Computed values

- HfPt2Pb (P4/mmm): rSCAN (remark: doubtful: it includes the strain energy of another functional's geometry) energy of mixing ΔE_mix (reference states: Hf₃Pb and Pt₃Pb, both in space group Pm3̄m) -358.1 meV per atom